Simulation summary

## marcasite iron ditelluride
r2SCAN results
density: 8.13 g/cm³
energy above competing phases: 25 meV/atom
cohesive energy: 3.13 eV/atom
lab value: density = 8.094 g/cm³ (frohbergite, X-ray), cohesive energy = 3.02 eV per atom (atomization enthalpy at 298 K, from formation enthalpy)

## lead aluminate (Ama2)
r2SCAN results
density: 5.42 g/cm³
energy above competing phases: 6 meV/atom
cohesive energy: 5.77 eV/atom
lab value: PbAl2O4 (P21): density = 5640 kg/m³

## ZrAsH (P-6m2)
r2SCAN results
density: 6.65 g/cm³
energy above competing phases: -182 meV/atom
cohesive energy: 4.70 eV/atom

## Th6PdC4 (Cmcm)
r2SCAN results
density: 10.89 g/cm³
energy above competing phases: -10 meV/atom
cohesive energy: 6.86 eV/atom
states at Fermi level: 0.73 per eV per atom

## Ca3V2Si3O12 garnet
r2SCAN+U results
density: 3.76 g/cm³
energy above competing phases: -34 meV/atom
lab value: density = 3.765 g/cm³ (garnet, 298 K, X-ray diffraction)

## Hg4In2O7 (P6_3/mmc)
r2SCAN results
density: 9.16 g/cm³
energy above competing phases: 166 meV/atom
cohesive energy: 2.84 eV/atom
states at Fermi level: 0.09 per eV per atom

## Sc4GeTe3 (R3m)
r2SCAN+rVV10 results
density: 5.45 g/cm³
energy above competing phases: 14 meV/atom
cohesive energy: 4.84 eV/atom
states at Fermi level: 0.48 per eV per atom

## AuAsS (Pca21)
r2SCAN+D4 results
density: 7.61 g/cm³
energy above competing phases: 2 meV/atom

## Y3C (R-3m)
rev-vdW-DF2 results
density: 4.64 g/cm³
energy above competing phases: 60 meV/atom
states at Fermi level: 1.10 per eV per atom

## BaSrZrNbO6 (P4mm)
r2SCAN results
density: 5.98 g/cm³
energy above competing phases: 36 meV/atom
cohesive energy: 6.62 eV/atom
states at Fermi level: 0.14 per eV per atom

## Nb2Pd8Pt (C2/m)
r2SCAN results
density: 12.18 g/cm³
energy above competing phases: 16 meV/atom
cohesive energy: 5.06 eV/atom
states at Fermi level: 0.64 per eV per atom

## Ba4CuGa3 (Pmm2)
r2SCAN+rVV10 results
density: 5.19 g/cm³
energy above competing phases: 43 meV/atom
cohesive energy: 3.11 eV/atom
states at Fermi level: 0.88 per eV per atom

## Mg4Ag2In5 (P2/m)
r2SCAN results
density: 6.15 g/cm³
energy above competing phases: 0 meV/atom
cohesive energy: 2.38 eV/atom
states at Fermi level: 0.30 per eV per atom

## triclinic ruthenium tetraphosphide
r2SCAN+rVV10 results
density: 4.82 g/cm³
energy above competing phases: -47 meV/atom
cohesive energy: 4.71 eV/atom
lab value: density = 4.84 g/cm³ (h (triclinic), 298 K, X-ray density)

## RbAuTe (P6_3/mmc)
r2SCAN+rVV10 results
density: 6.89 g/cm³
energy above competing phases: -51 meV/atom
cohesive energy: 3.10 eV/atom
states at Fermi level: 0.02 per eV per atom

## Zn3Hf2O7 (Cmc2_1)
r2SCAN results
density: 8.13 g/cm³
energy above competing phases: 101 meV/atom
cohesive energy: 5.70 eV/atom

## SrNd2Si2Se8 (Cc), no spin
r2SCAN+rVV10 results
density: 5.03 g/cm³

## ZnRuO4 (P2/c)
r2SCAN results
density: 6.01 g/cm³
energy above competing phases: 45 meV/atom
cohesive energy: 4.31 eV/atom

## Hg3WO6 (P-1)
r2SCAN+rVV10 results
density: 9.98 g/cm³
energy above competing phases: 45 meV/atom
cohesive energy: 3.95 eV/atom

## barium titanate (Amm2)
r2SCAN results
density: 5.95 g/cm³
energy above competing phases: -40 meV/atom
cohesive energy: 6.46 eV/atom
lab value: BaTiO3 (P4mm): density = 6.02 g/cm³ (300 K)

## 2H-BaNiO3 (P63/mmc)
r2SCAN+U results
density: 6.13 g/cm³
energy above competing phases: -69 meV/atom

## HfBi4 (P4/mcc)
r2SCAN+rVV10 results
density: 11.12 g/cm³
energy above competing phases: 118 meV/atom
cohesive energy: 3.38 eV/atom
states at Fermi level: 0.70 per eV per atom

## TiNiP2 (P63/mmc)
r2SCAN results
density: 5.09 g/cm³
energy above competing phases: 111 meV/atom
cohesive energy: 4.83 eV/atom
states at Fermi level: 0.53 per eV per atom

## Sr3Mg7Ga4 (Immm)
r2SCAN results
density: 3.34 g/cm³
energy above competing phases: 25 meV/atom
cohesive energy: 2.34 eV/atom
states at Fermi level: 0.54 per eV per atom